First-principles data

formula, system, theory, remark, result
hydroxylated m-ZrO₂(1̄11) with 4.5 bridging OH/nm², "reaction [C4H8O]H* + HfCl4 → [C4H8O]HfCl3* + HCl at a full inhibitor layer of butanal (bound by butanal + H* → C4H9O*; 3.0 per nm²), less one molecule per cell,, lateral cell area 1.33 nm², under 10 Pa of gas", transition-state theory on HSE06-D3(BJ)//r2SCAN+rVV10, not checked against measurements; an unconfirmed saddle; with estimated vibrations, "lg(k/s⁻¹) for the reaction starting from the adsorbed state, 250 °C -12.7"
clean (110) facet of W, "reaction HfCp(NMe2)3 → Hf(C5H5)(NMe2)2* + NMe2* (HfCp(NMe2)3 = (cyclopentadienyl)tris(dimethylamido)hafnium) at a full inhibitor layer of ethanethiol (bound by EtSH → C2H5S* + ½ H2; 6.1 per nm²), lateral cell area 1.48 nm², under 10 Pa of gas", transition-state theory on optB88-vdW//r2SCAN+rVV10, "not checked against measurements; from a constrained structure, not a true saddle; with estimated vibrations", "lg(k/s⁻¹) for the reaction starting from the adsorbed state, 250 °C -45.9"
amorphous HfO2 with 6.7 OH per nm², "reaction Ru(tmm)(CO)3 → Ru(tmm)(CO)2* + CO (Ru(tmm)(CO)3 = tricarbonyl(trimethylenemethane)ruthenium) at a full inhibitor layer of butanethiol (bound by BuSH + OH* → C4H9S* + H2O; 3.3 per nm²), 1.19 nm² cell, gas at 10 Pa", transition-state theory on HSE06-D3(BJ)//r2SCAN+rVV10, "not checked against measurements; a structure isn't fully relaxed; from a constrained structure, not a true saddle; one patch of a glass that a learned potential made; with estimated vibrations", "lg(k/s⁻¹) for the reaction starting from the adsorbed state, 250 °C -25.2"
OH-terminated a-WO₃ (4.1 OH/nm²) as a model for tungsten native oxide, "reaction butanal → C4H7O* + H* (as an enolate), lateral cell area 1.46 nm², under 10 Pa of gas", transition-state theory on rev-vdW-DF2//r2SCAN+rVV10, this method missed its lab check on sticking probabilities; a lower path may exist; one patch of a glass that a learned potential made; with estimated vibrations, "lg(k/s⁻¹) for the reaction starting from the adsorbed state, 250 °C -0.4"
non-crystalline SiO₂ with 4.1 surface OH groups per square nanometer, "reaction O-[C8H11O2Si]* + MoCl5 → O-MoCl4* + [C8H11O2Si]Cl at a full inhibitor layer of trimethoxy(phenyl)silane (bound by SiPh(OMe)3 + H* → SiC8H11O2* + CH4O; 2.1 per nm²), less one molecule per cell,, lateral cell area 1.45 nm², under 10 Pa of gas", transition-state theory on rev-vdW-DF2//r2SCAN+rVV10, not checked against measurements; one patch of a glass that a learned potential made; the reference layer relaxed to a lower form; the slab has a lower form; with estimated vibrations, "lg(k/s⁻¹) for the reaction starting from the adsorbed state, 400 °C -4.9"
"Cu₂O(100) surface bearing 5.6 bridging OH groups per nm², representing the native oxide of copper", "reaction O-H* + RuO4 → O* and (RuO4·H)*, lateral cell area 1.43 nm², under 10 Pa of gas", transition-state theory on rev-vdW-DF2//r2SCAN+rVV10, this method missed its lab check on sticking probabilities; an electron probably moves on adsorption; its electronic state is in doubt, "lg(k/s⁻¹) for the reaction starting from the adsorbed state, 250 °C 6.5"
amorphous Si₃N₄ surface with 4.3 NH₂ nm⁻² and 4.3 NH nm⁻², "reaction N-H* + Ru(tmm)(CO)3 → N-Ru(CO)3(tmm·H)* (Ru(tmm)(CO)3 = tricarbonyl(trimethylenemethane)ruthenium) at a full inhibitor layer of 2,2,6,6-tetramethyl-3,5-heptanedione (enol) (bound by Hthd + NH2* → C11H19O2* + NH3; 1.7 per nm²), lateral cell area 1.16 nm², under 10 Pa of gas", transition-state theory on rev-vdW-DF2//r2SCAN+rVV10, "not checked against measurements; from a constrained structure, not a true saddle; its edge-sharing tetrahedra may be unusually reactive; one patch of a glass that a learned potential made; the slab has a lower form; with estimated vibrations", "lg(k/s⁻¹) for the reaction starting from the adsorbed state, 250 °C -29.6"
bare TiN(100), "reaction [C6H6N]* + Hf(NMe2)4 → NMe2* + [C6H6N]Hf(NMe2)3 (Hf(NMe2)4 = tetrakis(dimethylamido)hafnium) at a full inhibitor layer of aniline (bound by aniline → C6H6N* + ½ H2; 4.5 per nm²), 1.78 nm² cell, gas at 10 Pa", transition-state theory on optB88-vdW//r2SCAN+rVV10, "not checked against measurements; from a constrained structure, not a true saddle; its electronic state is in doubt; with estimated vibrations", "lg(k/s⁻¹) for the reaction starting from the adsorbed state, 250 °C -33.6"
clean (0001) facet of Ru, "reaction RuCpEt(CO)2 → Ru(C5H5)Et(CO)* + CO* (RuCpEt(CO)2 = dicarbonyl(cyclopentadienyl)(ethyl)ruthenium) at a full inhibitor layer of aniline (bound by aniline → C6H6N* + ½ H2; 1.9 per nm²), lateral cell area 1.57 nm², under 10 Pa of gas", transition-state theory on optB88-vdW//r2SCAN+rVV10, "not checked against measurements; the inhibitors move aside, over an unknown barrier; with estimated vibrations", "lg(k/s⁻¹) for the reaction starting from the adsorbed state, 250 °C 12.2"
non-crystalline TiO₂ with 4.1 surface OH groups per square nanometer, "reaction MoCl5 → MoCl4* + Cl* at a full inhibitor layer of bis(dimethylamino)dimethylsilane (bound by SiMe2(NMe2)2 + H* → SiC4H12N* + C2H7N; 2.0 per nm²), lateral cell area 1.46 nm², under 10 Pa of gas", transition-state theory on optB88-vdW//r2SCAN+rVV10, "not checked against measurements; one patch of a glass that a learned potential made; the adsorbed precursor is ionized, so this holds only at about one per cell; with estimated vibrations", "lg(k/s⁻¹) for the reaction starting from the adsorbed state, 400 °C 8.9"
"Si(100)-(2×1), with one H on each dimer atom", "reaction Si-H* + AsH3 → Si-AsH2* + H2, 1.18 nm² cell, gas at 10 Pa", transition-state theory on ωB97M-V//r2SCAN+rVV10, r2SCAN+rVV10 missed its lab check on sticking probabilities; with estimated vibrations, "lg(k/s⁻¹) for the reaction starting from the adsorbed state, 250 °C -10.9"
clean (111) facet of Cu, "reaction Hf(NEtMe)4 → Hf(NEtMe)3* + NEtMe* (Hf(NEtMe)4 = tetrakis(ethylmethylamido)hafnium) at a full inhibitor layer of 3-hexyne (bound by hexyne → C6H9* + ½ H2; 2.7 per nm²), less one molecule per cell,, lateral cell area 1.48 nm², under 10 Pa of gas", transition-state theory on rev-vdW-DF2//r2SCAN+rVV10, "not checked against measurements; the inhibitors move aside, over an unknown barrier; with estimated vibrations", "lg(k/s⁻¹) for the reaction starting from the adsorbed state, 250 °C -10.8"
"bare cubic TaN(100), distorted", "reaction H2 → H* + H* (with one H going to the surface's N), 1.54 nm² cell, gas at 10 Pa", transition-state theory on optB88-vdW//r2SCAN+rVV10, r2SCAN+rVV10 missed its lab check on barriers; a structure isn't fully relaxed; its electronic state is in doubt; the ideal slab's distortion is peculiar to this cell; with estimated vibrations, "lg(k/s⁻¹) for the reaction starting from the adsorbed state, 250 °C 6.8"
non-crystalline Al₂O₃ with 7.2 surface OH groups per square nanometer, "reaction Mo(CO)6 → Mo(CO)5* + CO at a full inhibitor layer of acetic acid (bound by AcOH + OH* → C2H3O2* + H2O; 5.4 per nm²), lateral cell area 1.11 nm², under 10 Pa of gas", transition-state theory on rev-vdW-DF2//r2SCAN+rVV10, "not checked against measurements; a surface atom is drawn up, over an unknown barrier; an unconfirmed saddle; one patch of a glass that a learned potential made; the reference layer relaxed to a lower form; the slab has a lower form; with estimated vibrations", "lg(k/s⁻¹) for the reaction starting from the adsorbed state, 250 °C -12.4"
amorphous MoO3 with 4.1 OH per nm² (a model of molybdenum's native oxide), "reaction O-H* + Ru(EtCp)(NC4H4) → O-Ru(NC4H4)* + EtCpH (Ru(EtCp)(NC4H4) = (ethylcyclopentadienyl)(pyrrolyl)ruthenium), 1.46 nm² cell, gas at 10 Pa", transition-state theory on optB88-vdW//r2SCAN+rVV10, r2SCAN+rVV10 missed its lab check on sticking probabilities; one patch of a glass that a learned potential made; with estimated vibrations, "lg(k/s⁻¹) for the reaction starting from the adsorbed state, 250 °C -1.2"
clean (111) facet of Pt, "reaction [C4H9S]* + Hf(NMe2)4 → NMe2* + [C4H9S]Hf(NMe2)3 (Hf(NMe2)4 = tetrakis(dimethylamido)hafnium) at a full inhibitor layer of butanethiol (bound by BuSH → C4H9S* + ½ H2; 5.4 per nm²), less one molecule per cell,, lateral cell area 1.67 nm², under 10 Pa of gas", transition-state theory on rev-vdW-DF2//r2SCAN+rVV10, "not checked against measurements; a surface atom is drawn up, over an unknown barrier; from a constrained structure, not a true saddle; with estimated vibrations", "lg(k/s⁻¹) for the reaction starting from the adsorbed state, 250 °C -21.6"
bare TiSi₂ (C54) (001), "reaction Hf(OtBu)4 → Hf(OtBu)3* + OtBu* (Hf(OtBu)4 = tetrakis(tert-butoxo)hafnium), lateral cell area 1.57 nm², under 10 Pa of gas", transition-state theory on optB88-vdW//r2SCAN+rVV10, r2SCAN+rVV10 missed its lab check on sticking probabilities; the saddle may be that of another motion; the slab has a lower form, "lg(k/s⁻¹) for the reaction starting from the adsorbed state, 250 °C 6.5"
bare Mo(110), "reaction MoCl5 → MoCl5* (between the inhibitors) at a full inhibitor layer of butylamine (bound by BuNH2 → C4H10N* + ½ H2; 5.9 per nm²), less one molecule per cell,, 1.54 nm² cell, gas at 10 Pa", transition-state theory on optB88-vdW//r2SCAN+rVV10, "not checked against measurements; from a constrained structure, not a true saddle; the adsorbed precursor is ionized, so this holds only at about one per cell; the top may be a constrained point on the way into the layer; with estimated vibrations", "lg(k/s⁻¹) for the reaction starting from the adsorbed state, 400 °C 6.3"
non-crystalline Ta₂O₅ with 4.7 surface OH groups per square nanometer, "reaction HfCl4 → HfCl3* + Cl*, lateral cell area 1.27 nm², under 10 Pa of gas", transition-state theory on optB88-vdW//r2SCAN+rVV10, r2SCAN+rVV10 missed its lab check on sticking probabilities; an unconfirmed saddle; one patch of a glass that a learned potential made; the slab has a lower form; with estimated vibrations, "lg(k/s⁻¹) for the reaction starting from the adsorbed state, 250 °C 6.9"